- monoclinic Hf2ZrNi2 (C2/m, monoclinic), (10-1) surface plane, non-spin-polarized: r2SCAN E_vac − EF 3.34 eV
- monoclinic MgCdSi2As4 (Pc, monoclinic): r²SCANh cell volume per atom 23.6 Å3/atom
- tetragonal BiTa6O10(AsO4)5 (P-4, tetragonal): HSE06 calculated energy gap 3.06 eV
- trigonal BaBiSbO6 (P312, trigonal), (10-11) surface plane: r2SCAN E_surf 0.79 J/m²
- trigonal HfMnAs2 (P3m1, trigonal): r2SCAN total magnetic moment per atom 0.00 μB/atom
- trigonal Ta2Pt2C (P-3m1, trigonal): r2SCAN elastic shear modulus 41 GPa, elastic modulus 116 GPa
- tetragonal Li2CdSiS4 (I-42m, tetragonal): r²SCAN+rVV10 bulk modulus 31 GPa
- monoclinic Tl2Nb4O11 (C2/c, monoclinic), (10-1) surface plane: r²SCAN+rVV10 (remark: a learned potential puts a cut that couldn't be used 0.08 J/m² lower) semilocal EA 4.25 eV, IE (semilocal DFT) 6.17 eV
- orthorhombic Ba2CdAs2 (Pmmn, orthorhombic), neutral Cd vacancy (VCd): r2SCAN vacancy-induced Δμ_tot 0.00 μB
- rhombohedral Tl6WO12 (R-3, rhombohedral), (0001) surface plane: r2SCAN ionization potential 7.04 eV
- monoclinic InGaTe3 (Cc, monoclinic): r²SCAN+rVV10 cell volume per atom 33.7 Å3/atom
- tetragonal ordered GaSb0.75As0.25 (I-42m, tetragonal): r²SCAN+rVV10 formation energy per atom -0.25 eV atom⁻¹
- A15 V3Si (Pm-3n): r2SCAN formation energy per atom -0.51 eV atom⁻¹ [measured: formation enthalpy -37 kcal/mol, or -0.401 eV/atom (A15, 298 K)]
- triclinic Li2Zn5RuMo16O56 (P1, triclinic): r2SCAN formation energy per atom -1.95 eV atom⁻¹
- tetragonal TiTaW6Hg (P4/nmm, tetragonal): r2SCAN mass per unit volume 16.97 g/cm^3, energy above the convex hull of competing phases 42 meV/atom, E_coh 6.81 eV atom⁻¹, DOS at the Fermi level 0.52 per eV per atom
- triclinic BaZn(PO4)F (P1, triclinic): HSE06 calculated min. direct gap 6.44 eV
- Ca3Pd3(BO3)4 (I-43d): r²SCAN+rVV10 calculated min. direct gap 1.36 eV
- tetragonal Na4RuH6 (P4/mnc, tetragonal): r²SCAN+rVV10 cell volume per atom 13.0 Å3/atom
- orthorhombic GeSi2O6 (Pnma, orthorhombic), (100) surface plane, against: GaAs: band alignment (HSE06, as a correction to r²SCAN+rVV10) HSE06 CBO vs. GaAs at the lowest-energy facet 0.25 eV, VBO for holes coming from GaAs (HSE06, most stable face) 4.33 eV, lower of the HSE06 electron and hole injection barriers from GaAs 0.25 eV
- B2 FeSi, (110) surface plane, non-spin-polarized: r2SCAN E_vac − EF 4.97 eV
- Gd3AlO (Pm-3m), (111) surface: r2SCAN E_vac − EF 3.53 eV
- orthorhombic TaW2 (Cmcm, orthorhombic): r2SCAN elastic shear modulus 110 GPa, elastic modulus 293 GPa
- hexagonal MgZr3Sn3O13 (P63, hexagonal): HSE06 cell volume per atom 12.1 Å3/atom
- cubic La3Bi5O12 (I213, cubic): r²SCAN+U bulk modulus 93 GPa